formula & space group & case & functional & remark & result & lab value \\
\hline
SbBN2 & Pmmn, no. 59 & at 4.5 GPa & GGA-PBEsol & - & DOS near E_F (about ±0.2 eV) 0.287 states/eV per atom & - \\
tetragonal tungsten disilicide & I4/mmm, no. 139 & - & r²SCAN & - & DOS near E_F (about ±0.2 eV) 0.077 states/eV per atom & - \\
Sr4CoNbO8 & Cmmm & - & PBE+U & - & a-axis lattice constant 5.517 angstrom; lattice parameter b 12.79 angstrom; c-axis lattice parameter 5.499 angstrom & - \\
rock-salt VN & Fm-3m & on the lattice of VO & GGA-PBEsol & - & maximum atom-resolved spin moment 0.000 μ_B & - \\
ordered SnGe0.5Si0.5O3 & R3, no. 146 & - & GGA-PBE & - & m_e* 0.84 mₑ & - \\
Al3Pt2 & P-3m1, no. 164 & at 4 GPa & r²SCAN & - & DOS near E_F (about ±0.2 eV) 0.161 states/eV per atom; melting point 1840 K & Al3Pt2 (P-3m1) at ambient pressure: melting point = 1527 °C \\
carbon & - & two-dimensional structure, -1.2% biaxial strain in its plane & r²SCAN & doubtful & workfunction 4.17 eV & - \\
HgMnPb2O4 & P4/mmm, no. 123 & - & GGA-PBE & - & a-axis lattice constant 3.762 angstrom; c-axis lattice parameter 10.30 angstrom; crystal density 8.358 g/cm3; nearest-neighbor distance averaged over all atoms 2.255 angstrom & - \\
Bi4Mn2MgCa & Pmm2, no. 25 & at 6 GPa & GGA-PBEsol & - & maximum distance from Mg to its first-shell neighbors 3.301 angstrom; volume change -10.54 % & - \\
Bi2AgMg4Sb3 & Pm, no. 6 & - & GGA-PBE & - & crystal density 5.607 g/cm3; nearest-neighbor distance averaged over all atoms 2.911 angstrom; a-axis lattice constant 7.436 angstrom; lattice parameter b 4.894 angstrom; c-axis lattice parameter 8.120 angstrom; cell angle beta (conventional cell) 97.89 degrees & - \\
SnGe2Te3 & P-3m1, no. 164 & - & GGA-PBEsol & - & atomic volume 27.3 Å^3/atom & - \\
zirconium silicate & Cmmm, no. 65 & - & GGA-PBE & - & incompressibility 231 GPa & ZrSiO4 (zircon, I41/amd): bulk modulus = 227 GPa (single crystal, linear P-V fit, static compression XRD) \\
InCdAgSb2 & Cmc21, no. 36 & +2% biaxial strain in the (001) plane, other dimensions held & GGA-PBE & - & computed energy gap 0.00 eV & - \\
ordered Si0.5Ge0.5 & Pmm2, no. 25 & +3% biaxial strain in the (001) plane & r²SCAN & doubtful & strain energy 18.60 meV atom⁻¹ & - \\
NiFeMn2 & P2/m, no. 10 & -0.8% biaxial strain in the (001) plane & GGA-PBE & doubtful & DOS near E_F (about ±0.2 eV) 1.008 states/eV per atom; ⟨v_F⟩ 2.702 10⁵ m/s; spin polarization around the Fermi energy 21.90 %; maximum atom-resolved spin moment 2.081 μ_B; strain energy 1.893 meV atom⁻¹; direction-averaged in-plane stress σ_ip (positive for tension) -3.313 GPa & - \\
TiSTe & - & two-dimensional structure, +1% biaxial strain in its plane & GGA-PBEsol & - & nearest-neighbor distance averaged over all atoms 2.516 angstrom; out-of-plane distance between the outermost atoms 3.087 angstrom; distance from tellurium to the closest atom in its first coordination shell 2.784 angstrom; maximum distance from Te to its first-shell neighbors 2.784 angstrom & - \\
ordered MgS0.5Se0.5 & P4/mmm, no. 123 & +0.75% uniaxial strain along [110] & GGA-PBE & - & minimum optical phonon frequency ω_min at the Γ point (imaginary modes negative) 106.7 1/cm & - \\
CsK5S6 & Amm2, no. 38 & - & GGA-PBE & - & ΔH_f -0.95 eV per atom & - \\
Mo2Ti & Fmmm, no. 69 & +1.5% biaxial strain in the (010) plane & GGA-PBEsol & - & maximum distance from Ti to its first-shell neighbors 2.740 angstrom; ε_⊥ (normal to the (010) plane) -1.511 % & - \\
ZrMnO3 & R3c, no. 161 & - & GGA-PBEsol & not the ground state & ΔH_f -2.60 eV per atom & - \\
Ge3In2O6 & I4/mmm & - & AM05 & - & hole eff. mass (directional harmonic avg.) 1.065 mₑ & - \\
CaPbSn2O6 & Amm2 & at 2 GPa & GGA-PBE & - & a-axis lattice constant 4.138 angstrom; lattice parameter b 8.062 angstrom; c-axis lattice parameter 8.071 angstrom; crystal density 7.162 g/cm3; nearest-neighbor distance averaged over all atoms 2.152 angstrom; distance from lead to the closest atom in its first coordination shell 2.497 angstrom & - \\
Ga6Co6Mg & P6/mmm, no. 191 & - & GGA-PBE & - & atomic volume 13.4 Å^3/atom & - \\
NbTi3Si8 & Amm2, no. 38 & - & SCAN & doubtful: it includes the strain energy of another functional's geometry & ΔH_f -0.49 eV per atom & - \\